{"compound": "BiNi2ScO6", "space_group": "R3", "method": "r²SCAN+U", "compression modulus [GPa]": 171}
{"compound": "Pb8Fe3F24", "space_group": "P-1, no. 2", "method": "r²SCAN+U", "shear modulus G [GPa]": 24.8, "elastic modulus [GPa]": 63.9, "Poisson ratio": 0.29, "density [g/cm³]": 7.43, "bulk modulus (K) [GPa]": 49.0, "A^U": 0.78}
{"compound": "LiAlTeSe", "space_group": "Cc", "method": "r²SCAN+rVV10", "average Bader charge of Li [e]": 0.88, "average Bader charge of Al [e]": 2.13, "average Bader charge of Te [e]": -1.45, "average Bader charge of Se [e]": -1.57}
{"compound": "C10H11Br3N4NiO", "space_group": "P-1", "method": "r²SCAN+rVV10", "cell volume per atom [Å^3/atom]": 11.9}
{"compound": "SrPtSb2", "space_group": "P2_1/m, no. 11", "method": "r²SCAN+rVV10", "average imaginary part of the interband relative permittivity (800–2500 nm)": 27}
{"compound": "CH3NH3InI3", "space_group": "Pm", "method": "r²SCAN+rVV10", "visible light transmittance of a 10 nm film [%]": 86, "hyperbolic window width [eV]": 0.36, "average imaginary part of the interband relative permittivity (800–2500 nm)": 0.00}
{"compound": "Ti10AuSn6", "space_group": "P-31m, no. 162", "method": "r2SCAN", "Sn 5p PDOS per atom integrated over occupied states": 3.2, "occupied Sn 5p band center relative to the Fermi level [eV]": -2.89}
{"compound": "NiAl5", "space_group": "I4/mcm, no. 140", "method": "r2SCAN", "electronic DOS at the Fermi energy [per eV per atom]": 0.23}
{"compound": "Rb4SnSiSe6", "space_group": "P1, no. 1", "method": "r²SCAN+rVV10", "first-neighbor distance r(Si–Se) [Å]": 2.23, "first-neighbor distance r(Sn–Se) [Å]": 2.46, "first-neighbor distance r(Rb–Se) [Å]": 3.34}
{"compound": "Pb3Mn5V2O16", "space_group": "P-3m1, no. 164", "method": "r²SCAN+U shifted to the HSE06 gap", "refractive index in the long-wavelength limit": 2.52, "optical dielectric constant": 6.37, "n at 589 nm": 2.96, "long-wavelength birefringence": 0.022, "birefringence value (Δn) at λ = 589 nm": 0.090, "photon energy hν at the 1 per micron onset of direct absorption [eV]": 1.93}
{"compound": "LiSrIBr2", "space_group": "P21/m", "method": "r²SCAN+rVV10", "calculated spin-orbit-corrected direct band-gap energy [eV]": 4.51}
{"compound": "TiPtZn", "space_group": "P-3m1, no. 164", "method": "r2SCAN", "ρλ along the worst axis [×10⁻¹⁶ Ω m²]": 32.8}
{"compound": "Sr3Ga2Ge4", "space_group": "C2/m, no. 12", "method": "r2SCAN", "interband imaginary permittivity ε″ at 0.5 eV": 26, "interband imaginary permittivity ε″ at 0.75 eV": 13, "interband imaginary permittivity ε″ at 1 eV": 8.3, "interband imaginary permittivity ε″ at 1.25 eV": 7.3, "interband imaginary permittivity ε″ at 1.5 eV": 7.9, "interband imaginary permittivity ε″ at 2 eV": 11}
{"compound": "C2H12ClNNa2O8P2", "space_group": "P21/m", "method": "r²SCAN+rVV10 shifted to the HSE06 gap", "photon energy hν at the 1 per micron onset of direct absorption [eV]": 7.11, "calculated onset–gap separation (E_onset − E_gap) [eV]": 0.13, "photon energy hν at the 10 per micron onset of direct absorption [eV]": 8.35, "absorption coefficient at 589 nm from direct transitions [per μm]": 0.00, "ideal solar cell efficiency for a 0.5 μm thick absorber with direct absorption only [%]": 0.0}
{"compound": "AuGaTe", "space_group": "P2_1/c, no. 14", "method": "r²SCAN+rVV10", "electron effective mass [m0]": 0.16}
{"compound": "CrTiWO6", "space_group": "P4_2nm, no. 102", "method": "r²SCAN+U", "rate of change of the band gap with pressure [meV/GPa]": -3.1, "calculated volumetric deformation potential of the energy gap [eV]": 0.76, "calculated direct-gap volume deformation potential aV [eV]": 0.53, "fractional change in magnetic moment per fractional change in volume": 0.21, "bulk modulus (K) [GPa]": 241}